- polar orthorhombic hafnium dioxide (Pca21), pair made of F incorporated on the O sublattice and C incorporated on the O sublattice, charge +2, spin 1/2, on the O site with 3 Hf at a mean 2.10 Å and the O site with 3 Hf at a mean 2.10 Å, about C1 symmetry, nucleus: O with 1 C at 1.43 Å and 2 Hf at 2.06 to 2.19 Å, 1.43 Å from the atom with the most spin: HSE06 hybrid DFT (remark: the electron may be partly the host's own) net p spin on the atom (in its PAW sphere) 0.101 electrons
- m-zirconium oxide, pair made of Sc incorporated on the Zr sublattice and N incorporated on the O sublattice, charge +1, spin 1/2, on the O site with 3 Zr at a mean 2.09 Å, about C1 symmetry, nucleus: N with 1 O at 1.38 Å, 1 Sc at 2.13 Å and 1 Zr at 2.25 Å, part of the defect and with the most spin: HSE06 hybrid DFT net p spin on the atom (in its PAW sphere) 0.521 electrons
- MgO (magnesia), pair made of Sc incorporated on the Mg sublattice and Ga incorporated on the Mg sublattice, charge -1, spin 1/2, about C2v symmetry, nucleus: O with 5 Mg at 1.96 to 2.15 Å, 3.64 Å from the atom with the most spin, mean of 2 alike: HSE06 hybrid DFT net p spin on the atom (in its PAW sphere) 0.010 electrons
- α-aluminium oxide (R-3c), Os incorporated on the Al sublattice, charge -2, spin 1/2, about C1 symmetry, nucleus: O with 4 Al at 1.84 to 2.01 Å, 3.2 Å from the atom with the most spin: HSE06 hybrid DFT (remark: this charge is never the stable one) net p spin on the atom (in its PAW sphere) 0.002 electrons
- HfZrO4 (hafnium zirconate) (Pc), Mn incorporated on the Hf sublattice, polar orthorhombic phase, Hf and Zr in alternate (001) planes, charge -1, spin 2, about C1 symmetry, nucleus: O with 1 Mn at 1.93 Å, 1 Hf at 2.14 Å and 1 Zr at 2.19 Å, 1.93 Å from the atom with the most spin: HSE06 hybrid DFT net p spin on the atom (in its PAW sphere) -0.016 electrons
- AlN (aluminium nitride), pair made of S incorporated on the N sublattice and Li incorporated on the Al sublattice, charge 0, spin 1/2, about Cs symmetry, nucleus: N with 3 Al at 1.89 to 1.90 Å and 1 Li at 2.21 Å, with the most spin: HSE06 hybrid DFT net p spin on the atom (in its PAW sphere) 0.492 electrons
- tetragonal germanium oxide, Cu incorporated on the Ge sublattice, charge +1, spin 2, about C2v symmetry, nucleus: O with 3 Ge at 1.89 to 1.90 Å, 3.43 Å from the atom with the most spin, mean of 4 alike: HSE06 hybrid DFT net p spin on the atom (in its PAW sphere) 0.026 electrons
- monoclinic gallia, pair made of Li incorporated on the Ga sublattice and Ca incorporated on the Ga sublattice, charge -2, spin 1/2, on the Ga site with 4 O at a mean 1.84 Å and the Ga site with 6 O at a mean 2.00 Å, about C1 symmetry, nucleus: O with 1 Ga at 1.93 Å, 1 Li at 1.95 Å and 1 Ca at 2.28 Å, with the most spin: HSE06 hybrid DFT net p spin on the atom (in its PAW sphere) 0.703 electrons
- BN (F-43m), C on B's site next to Mg on B's site, charge +1, spin 1/2, about Cs symmetry, nucleus: N with 3 B at 1.50 to 1.51 Å and 1 Mg at 1.83 Å, 3.02 Å from the atom with the most spin, mean of 2 alike: HSE06 hybrid DFT net p spin on the atom (in its PAW sphere) 0.029 electrons
- cubic yttrium(III) oxide (Ia-3), pair made of H at an interstitial site and Ge incorporated on the Y sublattice, charge +1, spin 1/2, on the Y site with 6 O at a mean 2.28 Å, about C1 symmetry, nucleus: O with 1 H at 0.98 Å and 3 Y at 2.25 to 2.38 Å, 3.07 Å from the atom with the most spin: HSE06 hybrid DFT (remark: this charge is never the stable one) net p spin on the atom (in its PAW sphere) 0.051 electrons